Computed values

The (111) surface of Mn3CoSi in P213 was studied in DFT-r2SCAN, where its surface formation energy equals 1.89 J/m^2.

the NaCd3(103) surface in Fm-3m was studied in r2SCAN+rVV10, where its surface formation energy equals 0.66 J/m^2.

the Ta8Mn(210) surface in I4/mmm (treated as non-magnetic) was studied in DFT-r2SCAN, where its surface formation energy equals 2.78 J/m^2.

Within r2SCAN+rVV10, a (0001) slab of CoTe2 (cobalt ditelluride) in P-3m1 (treated as non-magnetic) is found to have a surface formation energy of 0.35 J/m^2.

the Ta2V3Ge(11-22) surface in P63/mmc was studied in DFT-r2SCAN, where its surface formation energy equals 2.55 J/m^2.

Within DFT-r2SCAN, the (112) surface of Ni3Pd4 in C2/m is found to have a surface formation energy of 1.56 J/m^2.

Within DFT-r2SCAN, the AgCd2GaS4(31-3) surface in Cm is found to have a surface formation energy of 0.40 J/m^2.

Within DFT-r2SCAN, the Sc3Hf2Sb3(11-22) surface in P63/mcm is found to have a surface formation energy of 1.27 J/m^2.